Computed values

Q: What does DFT (r2SCAN) give for an O atom (bonded to 3 In at 2.11 to 2.14 Å) in amorphous indium zinc oxide with an atomic In:Zn ratio of 5:1 (quenched sample no. 6, free of defects) (remark: such values missed their lab check; a learned potential made the glass)?
A: The C_Q(¹⁷O) is 4.75 MHz and the asymmetry parameter η of the electric field gradient tensor is 0.20.

Task: estimate the DFT (r2SCAN) result for a Ga atom (with a share of the trapped electrons; neighbours O at 1.85, 1.88 and 1.95 Å; nearest metal Zn at 2.50 Å; 1.69 Å from the defect) at an O vacancy with one H 2.2 Å away (charge -1; as H on metal; the missing O was bonded to 1 Ga and 2 Zn; the metals nearest to the vacant site are Zn at 1.6 Å, Ga at 1.7 Å, Zn at 1.7 Å, Zn at 2.7 Å and Zn at 3.3 Å) in InGaZnO₄ in the amorphous state (remark: not checked against measurements; a learned potential made the glass; it may ionize in a larger cell; metals trap two of the electrons, and in HSE06 such forms are almost never as stable as charge +1; without the cell's charged background, about 0.2 eV higher per unit of positive charge; with the core hole its sign may differ).
Answer: initial-state ΔBE(Ga 1s) vs. the Ga mean in the defect-free film -0.35 eV and Ga 1s binding energy shift in the initial-state approximation, relative to the same atom without the defect -0.21 eV